First-principles data

Q: What does LDA give for a (101) superlattice of rutile TiO2 and ZrO2 (2 and 2 cation planes in turn, stress-free, space group P21/c, the ideal rutile cell's axes) (remark: the same calculation in PBEsol on the r2SCAN+rVV10 structure missed its lab check)?
A: The optical permittivity along a is 5.90, the optical permittivity along b is 6.09 and the optical permittivity along c is 6.77.

Q: What does PBEsol on r²SCAN+rVV10 geometries give for a rutile TiO$_2$ supercell (16 formula units) containing 1 interstitial H plus 1 In substituting for Ti (lowest-energy configuration found, relaxed to zero stress, space group P1, parent rutile axes with a ≤ b) (remark: this method missed its lab check; the rutile cell can't hold a distortion that may lower it)?
A: The optical permittivity along a is 6.86, the optical permittivity along b is 6.90 and the optical permittivity along c is 8.15.

Task: estimate the PBEsol result for rutile TiO2 with 1 In for Ti and 1 Sb for Ti in 16 formula units (lowest arrangement found, stress-free, space group Cm, the ideal rutile cell's axes a ≤ b) (remark: the same calculation in PBEsol on the r2SCAN+rVV10 structure missed its lab check; the rutile cell can't hold a distortion that may lower it).
Answer: optical permittivity along a 6.72, optical permittivity along b 6.72 and optical permittivity along c 7.86

Q: What does LDA give for SrHfO$_3$ perovskite with 1 W on Hf sites and 1 strontium vacancy per 8 f.u. (stress-free P1 cell, most stable ordering found, pseudocubic frame with a ≤ b ≤ c) (remark: the same calculation in PBEsol on the r2SCAN+rVV10 structure missed its lab check)?
A: The optical permittivity along a is 4.62, the optical permittivity along b is 4.61 and the optical permittivity along c is 4.67.

Q: What does PBEsol give for rutile-type TiO$_2$ with 3 Ta and 1 Li substituted on the Ti sublattice per 16-formula-unit cell (lowest-energy configuration found, relaxed to zero stress, space group Cm, parent rutile axes with a ≤ b) (remark: the same calculation in PBEsol on the r2SCAN+rVV10 structure missed its lab check; the rutile cell can't hold a distortion that may lower it)?
A: The optical permittivity along a is 6.65, the optical permittivity along b is 6.65 and the optical permittivity along c is 7.74.

Q: What does PBEsol give for Zn/Sb co-substituted anatase TiO$_2$ with 4 Zn and 8 Sb on the Ti sublattice per 12 f.u. (lowest in energy of the configurations sampled, Cm structure relaxed to zero stress, undistorted anatase axes a ≤ b) (remark: the same calculation in PBEsol on the r2SCAN+rVV10 structure missed its lab check; the gap is narrow, which makes responses unsure)?
A: The optical permittivity along a is 4.70, the optical permittivity along b is 4.78 and the optical permittivity along c is 4.55.

Task: estimate the PBEsol on r²SCAN+rVV10 geometries result for Zn-substituted perovskite SrHfO$_3$ (1 Zn on Sr sites per 8 formula units) (σ = 0, Pm, pseudocubic axes sorted a ≤ b ≤ c) (remark: this method missed its lab check).
Answer: optical permittivity along a 4.52, optical permittivity along b 4.42 and optical permittivity along c 4.45

Q: What does PBEsol give for NaCl-type BaO with 2 Mg substituted for Ba per 16 formula units (SG Cm, 1 SQS, stress = 0, pseudocubic a ≤ b ≤ c) (remark: the same calculation in PBEsol on the r2SCAN+rVV10 structure missed its lab check)?
A: The optical permittivity along a is 4.21, the optical permittivity along b is 4.21 and the optical permittivity along c is 4.22.